With DFT (r2SCAN), we obtain for LaLuAl2O6 [P-3m1] (at 6 GPa) an electron band mass of 0.41 m_0.
Calculations on La4N2Se3 [Pnnm, #58] (same cell size and shape as La4N2S3) with DFT (PBE) yield a harmonic average of the effective mass of holes over crystal directions of 0.996 m_0.
With DFT (PBEsol), we obtain for caesium silver bismuth bromide double perovskite (ε_[111] = -1.5%, uniaxial) (remark: doubtful) an electron band mass of 0.28 m_0.
Calculations on aluminum(III) oxide [R3m, #160] (uniaxially strained by +2.4% along [0001], zero transverse strain) with DFT-LDA yield a calculated energy gap of 4.26 eV. In the lab, unstrained Al2O3 (phase not stated) shows a band gap of 8.7 eV.